Nb(110) with 3.3 Cl per nm² on its terrace, etch step *NbOCl2 + *Cl → NbOCl3(g) (the Nb is an adatom, and takes Cl from the terrace), 1.23 nm² cell
functional: r2SCAN+rVV10
remark: the saddle may be that of another motion
r(Nb-Cl) at the TS, bond formed: 3.76 Å
Nb-Cl distance at the transition state, a bond that the reaction breaks, shorter of two: 2.57 Å
r‡(Nb-Cl), longer of two cleaved bonds: 3.75 Å
lower bound on the imaginary frequency of the transition state: 89 cm^-1

alpha-MoSi2 (I4/mmm), Al dopant on a Mo site (AlMo)
functional: PBEsol
remark: not checked against measurements
lowest eigenvalue of the elastic dipole tensor (positive for lattice expansion): 1.2 eV
middle principal value of the elastic dipole tensor P_ij (positive = expands the crystal): 6.3 eV
P_1 (elastic dipole principal values ordered P_1 ≥ P_2 ≥ P_3, positive for dilatation of the crystal): 6.3 eV

amorphous InGaZnO4 with 6.9 OH per nm², surface In atom (bonded to 5 O, and to Cl of the adsorbate; 1.2 Å below the adsorbate-free surface's top heavy atom) beside intact adsorbed TaCl5, coverage 0.86 per nm²
functional: PBEsol ΔSCF on r2SCAN+rVV10 geometries
remark: its lab check passed, but had no case like this; one small patch, and a learned potential made the glass; the surface is metastable, as it has a lower form; its calibration, in a metal, may not carry over; at best metastable, as a reacted form is lower; a bond of the surface opens
In 3d5/2 binding energy (referenced to the vacuum level of the adsorbate-free surface, calibrated to one measured line): 449.27 eV

gas-phase ZrF4(CO) fragmentation yielding ZrF4 and CO
functional: PBE0-D3(BJ)//ωB97X-D3(BJ)
remark: not checked against measurements
bond dissociation energy at 0 K: 0.27 eV

amorphous In-Ga-O with In:Ga = 1:5, O atom (bonded to 1 In and 2 Ga; 2.95 Å from the defect) (the lower in coupling of 2 such) at an O vacancy holding two H (charge 0; as two H on metals; the missing O was bonded to 3 Ga; nearest metals Ga at 2.0 Å, Ga at 2.0 Å, Ga at 2.5 Å, Ga at 3.2 Å and Ga at 3.6 Å)
functional: LAK on r2SCAN geometries
remark: such values missed their lab check; a learned potential made the glass; the sign means little, as η is near 1
C_Q(¹⁷O): 3.97 MHz

amorphous In-Ga-O with In:Ga = 3:1, O atom (bonded to 3 In at 2.07 to 2.26 Å), quenched structure 2, no defects
functional: r2SCAN
remark: such values missed their lab check; a learned potential made the glass
C_Q(¹⁷O): 2.47 MHz
quadrupole asymmetry parameter η: 0.31

amorphous Al2O3 with 7.2 OH/nm², SiH4 adsorbed, A = 1.11 nm², P = 10 Pa
functional: transition-state theory on ωB97M-V//r2SCAN+rVV10
remark: not checked against measurements; includes a surface proton's move; one patch of a glass that a learned potential made; the slab has a lower form
log10 of the equilibrium fractional coverage of the molecular (non-dissociated) precursor state at 250 °C, ignoring its reactions: -6.4

rock-salt GaN co-doped with 4.17 at.% Ca and 2.08 at.% Nb (cation basis), fully relaxed, single Ga45Ca2NbN48 SQS
functional: PBEsol
remark: the same calculation in r2SCAN+rVV10 missed its lab check
energy referenced to the wurtzite polymorph: 734.6 meV per formula unit